Within harmonic transition-state theory on RPBE//rev-vdW-DF2, CH3CH2OH* → CH3CH2O* + H* on Mo(110) precovered with 1.8 CH2CHCHCH2/nm² (supercell area of 1.12 nm²) (remark: the layer has a lower arrangement that the search missed; any barrier to entering the layer is left out) is found to have a base-10 logarithm of the reaction probability per incident gas molecule at 300 °C, if not blocked by the layer of -6.0.

the reaction Rh(acac)(cod)* → Rh(CH3C(O)CHC(CH2)O)(cod)* + H* on Rh(211) precovered with 7.9 O per nm² (1.78 nm² cell, acac: acetylacetonate, cod: 1,5-cyclooctadiene) was studied in harmonic transition-state theory on r2SCAN+rVV10//rev-vdW-DF2 (remark: the same calculation in rev-vdW-DF2 missed its lab check on clean surfaces' barriers; the slab's lower magnetic state isn't used; may be too fast, as any rise to the separated fragments isn't counted), where its base-10 logarithm of the reaction probability per incident gas molecule at 300 °C, if not blocked by the layer equals -0.7.

CH3CH2I(ads) → C2H5(ads) + I(ads) on MeCp-covered Ru(0001) (1.9 MeCp/nm²) (supercell area of 1.59 nm²) was studied in harmonic transition-state theory on rev-vdW-DF2 (remark: this method missed its lab check on clean surfaces' barriers; any barrier to entering the layer is left out; further bonds break past the saddle), where its base-10 logarithm of the reaction probability per incident gas molecule at 300 °C, if not blocked by the layer equals 0.0.

Within harmonic transition-state theory on RPBE//rev-vdW-DF2, the reaction Ni(CH2CHCH2)2* → Ni(CH2CHCH2)* + CH2CHCH2* on Ni-terminated δ-Ni2Si(100) (axes b < a < c) precovered with 2.9 N(CH3)2 per nm² (supercell area of 1.05 nm²) (remark: the layer rearranges into a higher form than its reference, and a lower one may exist; DFT didn't follow the whole path; may be too fast, as any rise to the separated fragments isn't counted) is found to have a base-10 logarithm of the reaction probability per incident gas molecule at 300 °C, if not blocked by the layer of -15.6.

Within harmonic transition-state theory on RPBE//rev-vdW-DF2, CH3CH(CH3)OH* → CH3C(CH3)OH* + H* on Ir(111) precovered with 2.9 CH2CHCH2/nm² (supercell area of 1.03 nm²) (remark: the layer rearranges into a higher form than its reference, and a lower one may exist; may be too fast, as any rise to the separated fragments isn't counted) is found to have a base-10 logarithm of the reaction probability per incident gas molecule at 300 °C, if not blocked by the layer of -23.2.

the reaction Ni(tmeda)Cl2* → NiCl2* + tmeda* on Ni/Si-terminated NiSi(111) precovered with 3.9 I per nm² (1.54 nm² cell, tmeda: tetramethylethylenediamine) was studied in harmonic transition-state theory on optB88-vdW//rev-vdW-DF2 (remark: the same calculation in rev-vdW-DF2 missed its lab check on clean surfaces' barriers; the path may rise further; any barrier to entering the layer is left out; only an estimate, as no saddle converged; may be too fast, as any rise to the separated fragments isn't counted), where its base-10 logarithm of the reaction probability per incident gas molecule at 300 °C, if not blocked by the layer equals 0.0.

Within harmonic transition-state theory on optB88-vdW//rev-vdW-DF2, the reaction H2* → 2 H* on Si-terminated C54-TiSi2(111) precovered with 10.3 Cl per nm² (supercell area of 1.36 nm²) (remark: the same calculation in rev-vdW-DF2 missed its lab check on clean surfaces' barriers; the layer has a lower arrangement that the search missed; the barrier may be far too high, as the path may not begin at the reactant's lowest pose; the surface itself rearranges; counts from the reactant's rearranged layer; the top may be too high, as its layer is in a higher form than the reactant's; may include a further rebuilding of the surface) is found to have a base-10 logarithm of the reaction probability per incident gas molecule at 300 °C, if not blocked by the layer of -5.5.

Within harmonic transition-state theory on RPBE//rev-vdW-DF2, the decomposition of SiCl4* to SiCl3* + Cl* over silicon-terminated tetragonal MoSi2(112) with preadsorbed fluorine (14.5 atoms/nm²) (supercell area of 1.24 nm²) (remark: the layer has a lower arrangement that the search missed; the saddle has no imaginary mode on a rigid slab; the surface itself rearranges; may include a further rebuilding of the surface; the saddle is mainly another motion than the bond's breaking; may be too fast, as any rise to the separated fragments isn't counted) is found to have a base-10 logarithm of the reaction probability per incident gas molecule at 300 °C, if not blocked by the layer of -43.5.

Within harmonic transition-state theory on optB88-vdW//rev-vdW-DF2, H loss from SiH2Cl2* to give SiHCl2* and H* on the Si-terminated (10-12) facet of TaSi2 already carrying 9.2 Cl adatoms per nm² (supercell area of 1.53 nm²) (remark: the same calculation in rev-vdW-DF2 missed its lab check on clean surfaces' barriers; the layer has a lower arrangement that the search missed; the barrier may be too high, as the path starts above the reactants' lowest state; the surface itself rearranges; counts from the reactant's rearranged layer; the top may be too high, as its layer is in a higher form than the reactant's; may include a further rebuilding of the surface; the layer is metastable) is found to have a base-10 logarithm of the reaction probability per incident gas molecule at 300 °C, if not blocked by the layer of -22.1.

Within harmonic transition-state theory on rev-vdW-DF2, the AlCl3* → AlCl2* + Cl* step on Al-terminated Al3Ti(110) at a CH3 precoverage of 8.6 nm⁻² (supercell area of 1.4 nm²) (remark: this method missed its lab check on clean surfaces' barriers; the layer has a lower arrangement that the search missed; the barrier may be far too high, as the path may not begin at the reactant's lowest pose; the surface itself rearranges; counts from the reactant's rearranged layer; the top may be too high, as its layer is in a higher form than the reactant's; the layer is metastable; only an estimate, as no saddle converged; may be too fast, as any rise to the separated fragments isn't counted) is found to have a base-10 logarithm of the reaction probability per incident gas molecule at 300 °C, if not blocked by the layer of -16.6.

Within harmonic transition-state theory on rev-vdW-DF2, the decomposition of Si3H8* to SiH3SiH2SiH2* + H* over silicon-terminated tetragonal WSi2(112) with preadsorbed chlorine (8.0 atoms/nm²) (supercell area of 1.24 nm²) (remark: this method missed its lab check on clean surfaces' barriers; the layer has a lower arrangement that the search missed; the surface itself rearranges; counts from the reactant's rearranged layer; the top may be too high, as its layer is in a higher form than the reactant's; may include a further rebuilding of the surface; any barrier to entering the layer is left out) is found to have a base-10 logarithm of the reaction probability per incident gas molecule at 300 °C, if not blocked by the layer of -8.1.